Calculated properties

Q: What does r2SCAN meta-GGA give for Al2Mn (C2/c, #15)?
A: The net magnetic moment is 0.00 μB/atom.